Crystal; Space group; Case; Theory; Remark; Result
HgCd3S2Se2; R3m; -; DFT (PBEsol); -; average DOS within approximately ±0.2 eV of the Fermi level 0.344 states/eV per atom
Ti3MoSi2; Fmm2; -; hybrid DFT (HSE06); -; average DOS within approximately ±0.2 eV of the Fermi level 0.570 states/eV per atom
HfCo2Si2; I4/mmm; -; revTPSS; -; average DOS within approximately ±0.2 eV of the Fermi level 0.474 states/eV per atom
Pd3Zn; Pm-3m; (001) in-plane biaxial strain of +1.5%, no out-of-plane cell relaxation; DFT (PBEsol); -; "average DOS within approximately ±0.2 eV of the Fermi level 1.057 states/eV per atom; average v_F 3.507 10⁵ m/s; energy relative to the unstrained structure 7.365 meV/atom; mean in-plane stress σ_∥ (positive = tensile) 5.228 GPa"
HfV3P2; I4mm; -; HSE12s; -; average DOS within approximately ±0.2 eV of the Fermi level 0.466 states/eV per atom
vanadium nitride; P-62m; -; DFT (r2SCAN); -; average DOS within approximately ±0.2 eV of the Fermi level 0.292 states/eV per atom
Pt2AgZn; Pmmm; -; HSEsol+SOC; -; "average DOS within approximately ±0.2 eV of the Fermi level 0.271 states/eV per atom; average v_F 9.618 10⁵ m/s"
VCr3B2; Fmm2; +1.6% uniaxial strain along [001]; HISS; -; "average DOS within approximately ±0.2 eV of the Fermi level 0.342 states/eV per atom; energy relative to the unstrained structure 4.520 meV/atom; σ (uniaxial, tension positive) 9.472 GPa"
LaCoGa5; P4/mmm; -; hybrid DFT (HSE06); -; "average DOS within approximately ±0.2 eV of the Fermi level 0.295 states/eV per atom; shear modulus (VRH average) 59.80 GPa; modulus of elasticity (Hill average) 145.6 GPa; stiffness matrix element C11 177.0 GPa; stiffness matrix element C12 38.87 GPa; stiffness matrix element C13 41.28 GPa"
HgSbP; Cm; -0.8% strain applied along the [010] axis; r²SCAN+D3(BJ); -; "average DOS within approximately ±0.2 eV of the Fermi level 0.062 states/eV per atom; energy relative to the unstrained structure 0.287 meV/atom; σ (uniaxial, tension positive) -0.464 GPa"
AlB2-type magnesium diboride; -; -; PBEsol+SOC; -; "average DOS within approximately ±0.2 eV of the Fermi level 0.233 states/eV per atom; average v_F 8.503 10⁵ m/s"
Mg2Cu3S4Te; R3m; +3% [0001] uniaxial strain, lateral dimensions fixed; r²SCAN-L; -; average DOS within approximately ±0.2 eV of the Fermi level 0.683 states/eV per atom
Ba2N2H; C2/c; -; vdW-DF2; -; average DOS within approximately ±0.2 eV of the Fermi level 0.445 states/eV per atom
ScSbSe; I4/mmm; -; hybrid DFT (HSE06); doubtful: the k-mesh, or the interpolation on it, may be too coarse; average DOS within approximately ±0.2 eV of the Fermi level 0.043 states/eV per atom
Ti4VC4; I4/m; -; optB88-vdW+SOC; -; average DOS within approximately ±0.2 eV of the Fermi level 0.571 states/eV per atom
NbCo2Cu; Fm-3m; (001) in-plane biaxial strain of +1.5%, no out-of-plane cell relaxation; mBEEF; -; "average DOS within approximately ±0.2 eV of the Fermi level 0.346 states/eV per atom; average v_F 3.088 10⁵ m/s; energy relative to the unstrained structure 7.034 meV/atom; mean in-plane stress σ_∥ (positive = tensile) 6.590 GPa"